1. ZnEt2 adsorbed on hydroxylated monoclinic HfO2(-111), with 2.3 terminal OH, 2.3 bridging OH and 2.3 H2O per nm², 0.76 intact molecules per nm²: rev-vdW-DF2//r2SCAN+rVV10 (remark: not checked against measurements) binding energy to the surface (negative if bound) -0.63 eV
2. RhCp(CO)2 adsorbed on Rh(111) precovered with 1.3 (Cp) per nm², slab cell with a surface area of 1.57 nm²: r2SCAN+rVV10//rev-vdW-DF2 (remark: the same calculation in rev-vdW-DF2 missed its lab check on clean surfaces; it may split as it lands; the slab's lower magnetic state isn't used) ΔE_ads (negative for stable adsorption) -3.71 eV
3. HfBr4 adsorbed on a bare RuO2(110) slab, 0.85 intact molecules per nm²: rev-vdW-DF2 (remark: the same calculation in r2SCAN+rVV10 missed its lab check; partly dissociated, with a bond stretched by over 18%; at best metastable, as a reacted form is lower in r2SCAN+rVV10) binding energy to the surface (negative if bound) -3.20 eV
4. CH3F adsorbed on Si(100)-(2×1) with one OH and one H per dimer, all OH on the same side of the row, 0.85 intact molecules per nm²: rev-vdW-DF2//r2SCAN+rVV10 (remark: not checked against measurements) binding energy to the surface (negative if bound) -0.31 eV
5. Hf(OEt)4 adsorbed on amorphous SiO2 with 4.1 Si-CH3 per nm², 0.34 intact molecules per nm²: RPBE-D3//r2SCAN+rVV10 (remark: not checked against measurements; one small patch, and a learned potential made the glass; counts from the monomer, though the vapour can be largely dimers) binding energy to the surface (negative if bound) -0.82 eV
6. NH3 adsorbed on Ru(0001) precovered with 1.9 acac per nm², 1.59 nm² cell, acac: acetylacetonate: RPBE//rev-vdW-DF2 (remark: the same calculation in rev-vdW-DF2 missed its lab check on clean surfaces) ΔE_ads (negative for stable adsorption) -0.75 eV
7. SiH3F adspecies on the Si-terminated (011) surface of IrSi (cell axes b < a < c): optB88-vdW//rev-vdW-DF2 (remark: the same calculation in rev-vdW-DF2 missed its lab check; some starts fell apart, so it may be short-lived) ΔE_ads (negative for stable adsorption) -0.30 eV, ΔEf (vs. HF(g), SiH4(g), H2(g)) -1.47 eV
8. GaN(0001) with NH2 on three of every four top Ga atoms and NH3 on the fourth, with adsorbed H2S, 0.95 intact molecules per nm²: RPA+rSE@PBEsol//r2SCAN+rVV10 (remark: not checked against measurements; the slab has an unscreened polarization field) binding energy to the surface (negative if bound) -0.22 eV
9. HN(CH3)2 on Co/Si-terminated CoSi(100): optB88-vdW//rev-vdW-DF2 (remark: the same calculation in rev-vdW-DF2 missed its lab check) ΔE_ads (negative for stable adsorption) -1.51 eV, ΔEf (vs. CH4(g), NH3(g), H2(g)) 0.37 eV
10. SiF4 adsorbed on Si-terminated tetragonal WSi2(112): rev-vdW-DF2 (remark: this method missed its lab check) ΔE_ads (negative for stable adsorption) -0.21 eV, ΔEf (vs. HF(g), SiH4(g), H2(g)) -5.37 eV
11. HNMe2 adsorbed on bare Si0.5Ge0.5(100), with buckled dimers (p(2×2)), 0.82 intact molecules per nm²: rev-vdW-DF2//r2SCAN+rVV10 (remark: the same calculation in r2SCAN+rVV10 missed its lab check; one random arrangement of the alloy) binding energy to the surface (negative if bound) -1.72 eV
12. AlClF2 on Al/Ir-terminated IrAl(110): RPBE//rev-vdW-DF2 (remark: the same calculation in rev-vdW-DF2 missed its lab check) ΔE_ads (negative for stable adsorption) -1.48 eV, energy of formation from Al(s), HCl(g), HF(g) and H2(g) -4.79 eV
13. CHF3 adsorbed on fluorinated rutile TiO2(110) with 5.2 terminal and 5.2 bridging F per nm², 0.87 intact molecules per nm²: RPBE-D3//r2SCAN+rVV10 (remark: not checked against measurements; depends on the slab's thickness; the surface is metastable, as it has a lower form) binding energy to the surface (negative if bound) -0.15 eV
14. atomic F adsorbed on Ni/Si-terminated NiSi(010) (axes b < a < c): RPBE//rev-vdW-DF2 (remark: the same calculation in rev-vdW-DF2 missed its lab check) ΔE_ads (negative for stable adsorption) -4.99 eV, reaction energy of formation from gaseous HF and gaseous H2 -1.31 eV
15. NH2 adsorbed on hydroxylated α-Al2O3(0001), with 15.3 bridging OH per nm², coverage 0.73 per nm², intact: r2SCAN+rVV10 (remark: not checked against measurements) binding energy to the surface (negative if bound) -0.41 eV
16. Mo(CO)6 adsorbed on a bare MgO(100) slab, 0.71 intact molecules per nm²: rev-vdW-DF2//r2SCAN+rVV10 (remark: not checked against measurements; a bond of the surface opens) binding energy to the surface (negative if bound) -0.26 eV
17. CH4(ads) on β-Si3N4(0001), surface termination 6.0 NH2/nm² + 6.0 NH/nm², 0.67 intact molecules per nm²: RPBE-D3//r2SCAN+rVV10 (remark: not checked against measurements) binding energy to the surface (negative if bound) -0.15 eV
18. MoOCl on Si-terminated Mo3Si(110): r2SCAN+rVV10//rev-vdW-DF2 (remark: the same calculation in rev-vdW-DF2 missed its lab check) ΔE_ads (negative for stable adsorption) -5.09 eV, energy of formation from Mo(s), HCl(g), H2O(g) and H2(g) -1.82 eV
19. C2H2 on Si/Ti-terminated Ti5Si3(0001): rev-vdW-DF2 (remark: this method missed its lab check; the program warned about an electronic state) ΔE_ads (negative for stable adsorption) -4.37 eV, reaction energy of formation from gaseous CH4 and gaseous H2 0.13 eV
20. atomic N adsorbed on a free monolayer of MoS2, with one top S in 16 missing, surface coverage 0.72 /nm²: RPBE-D3//r2SCAN+rVV10 (remark: not checked against measurements) binding energy to the surface (negative if bound) -5.81 eV, adsorption energy referenced to half a gas-phase N2 molecule -0.75 eV
21. HF on fluorine-covered, Al-terminated θ-CuAl2(001) (F coverage 10.9 nm⁻²), slab cell with a surface area of 1.46 nm²: RPBE//rev-vdW-DF2 (remark: the same calculation in rev-vdW-DF2 missed its lab check on clean surfaces; the surface itself rearranges; the layer rearranges into a lower form than its reference; the layer has a lower arrangement that the search missed; the search may have missed a lower arrangement of the layer; may include a further rebuilding of the surface) ΔE_ads (negative for stable adsorption) -0.48 eV
22. BF3 adsorbed on Mo(110), with half a layer of O in threefold hollows (2×1), coverage 0.89 per nm², intact: rev-vdW-DF2 (remark: not checked against measurements) binding energy to the surface (negative if bound) -0.63 eV
23. BuPO3H2 adsorbed on W(110), with half a layer of O in threefold hollows (2×1), 0.59 intact molecules per nm²: rev-vdW-DF2 (remark: not checked against measurements) binding energy to the surface (negative if bound) -1.93 eV
24. TiCl4 on the SrO-terminated, hydroxylated tetragonal SrTiO3(001) surface (3.3 nm⁻² OH bridging two Sr atoms, 3.3 nm⁻² lattice OH), 0.83 intact molecules per nm²: r2SCAN+rVV10 (remark: not checked against measurements; the real surface's reconstruction is left out; the surface is metastable, as it has a lower form; a bond of the surface opens) binding energy to the surface (negative if bound) -3.71 eV